Simulation summary

Task: estimate the SevenNet-l3i5 (machine-learned potential) result for Pb3CdSe3Te (space group R3m).
Answer: mean atomic volume 35.1 A^3/atom

Q: What does rVV10 give for Mg2BrI3 (space group Pm) (uniaxial strain ∥ [010]: -1.5%)?
A: The minimum optical phonon frequency ω_min at the Γ point (imaginary modes negative) is 62.34 cm⁻¹.

Task: estimate the PBEsol result for CsKLi2Sn2S4 (space group Cm).
Answer: one-third of the trace of the high-frequency dielectric tensor 5.291 and directionally averaged long-wavelength refractive index 2.300

Task: estimate the HISS result for ZrTaB4 (space group P6/mmm) (1 + 1 superlattice).
Answer: calculated band gap 0.00 eV

Task: estimate the rVV10 result for 1T-vanadium(IV) selenide (space group P-3m1) (uniaxial strain ∥ [0001]: +1%).
Answer: net spin moment 0.26 μ_B/atom

Task: estimate the PBEsol result for BiPtDy (space group F-43m).
Answer: net spin moment 1.61 μ_B/atom

Task: estimate the PET-MAD-S 1.6 (machine-learned potential) result for Cd3Pd (space group Fmmm).
Answer: mean atomic volume 18.6 A^3/atom

Task: estimate the PET-OMat-S (machine-learned potential) result for Ni3Sn-type lanthanum trialuminide.
Answer: mean atomic volume 22.3 A^3/atom

Q: What does r²SCAN give for Ga3PtCo2 (space group P4/mmm)?
A: The DOS near E_F (about ±0.4 eV) is 0.356 states/eV per atom and the max. Γ phonon freq. (computed cell) is 280.3 cm⁻¹.

Task: estimate the r²SCAN result for Li3BrICl (space group Cc) (remark: without LO-TO splitting).
Answer: maximum zone-center phonon frequency (no LO-TO splitting) 365 cm⁻¹

Task: estimate the GFN1-xTB (tight binding) result for BC8 elemental silicon (-0.8% (001) biaxial strain).
Answer: strain energy 1.205 meV atom⁻¹ and average in-plane normal stress (+ tensile, − compressive) -1.239 GPa

Task: estimate the OFR2 result for AlAu (space group P213).
Answer: mean atomic volume 16.4 A^3/atom

Q: What does revTPSS give for A15 trichromium silicide (-3.6% (001) biaxial strain)?
A: The DOS near E_F (about ±0.2 eV) is 0.618 states/eV per atom, the strain energy is 59.54 meV atom⁻¹ and the average in-plane normal stress (+ tensile, − compressive) is -25.33 GPa.

Q: What does PBEsol+DMFT give for In3TiSc2 (space group P4/mmm)?
A: The long-time d-shell moment in the paramagnet (maximum over sites) is 0.506 Bohr magnetons, the highest instantaneous on-site magnetic moment of the d electrons is 1.707 Bohr magnetons and the m*/m_band is 1.157.

Task: estimate the PBEsol result for HfZrN2O (space group I4mm).
Answer: Voigt–Reuss–Hill shear modulus 40.78 GPa, isotropic Young's modulus in the Voigt–Reuss–Hill (VRH) scheme 112.9 GPa, single-crystal elastic constant C11 198.6 GPa, single-crystal elastic constant C12 137.4 GPa and single-crystal elastic constant C13 130.7 GPa

Q: What does HSE06 give for AuPdBa2P2 (space group P-6m2)?
A: The compression modulus is 67 GPa.

Q: What does vdW-DF2 give for Nb2CSi (space group Imm2) (remark: doubtful: the cells may differ in a second way, such as a distortion that only some of them made, so their differences needn't come from the stated change)?
A: The DOS near E_F (about ±0.2 eV) is 0.346 states/eV per atom and the average electron speed at the Fermi level is 2.505 10⁵ m/s.

Task: estimate the vdW-DF-cx result for GeSnTeSe (space group Cm).
Answer: enthalpy of formation -0.29 eV/atom

Q: What does DD-RSH-CAM give for KLi2AsS4 (space group I-42m)?
A: The calculated direct gap E_g,dir is 4.010 eV.

Q: What does mBEEF give for Sc2AlP (space group Cmcm) (remark: doubtful: it includes the strain energy of another functional's geometry)?
A: The enthalpy of formation is -1.00 eV/atom.

Q: What does HSE06 give for Zn2BaCs2Se3S (space group Cm)?
A: The calculated direct gap E_g,dir is 2.587 eV.

When Ba2SnO4 (I4/mmm) is measured, the density is 6.4 g/cm³ (nanostructure, experimental, nanocrystalline powder, hydrostatic in toluene).
Task: estimate the r²SCAN result for dibarium stannate (space group P21/m) (4 GPa).
Answer: unit-cell edge length a 6.111 Å, b-axis lattice constant 6.107 Å, c-axis length 7.482 Å, crystal density 5.856 g/cm³, nearest-neighbor distance averaged over all atoms 2.122 Å and mean distance between the barium site and the 6 closest atoms 2.755 Å

Task: estimate the HSE06+D3 result for Zr3SeS5 (space group R3).
Answer: unit-cell edge length a 6.369 Å, c-axis length 18.22 Å, crystal density 3.992 g/cm³, nearest-neighbor distance averaged over all atoms 2.568 Å, shortest center-to-vertex distance in the S coordination polyhedron 2.553 Å and maximum first-shell bond length around sulfur 2.557 Å

Task: estimate the SCAN+rVV10 result for Mg4PbSeTe4 (space group I4/mmm).
Answer: calculated direct gap E_g,dir 1.141 eV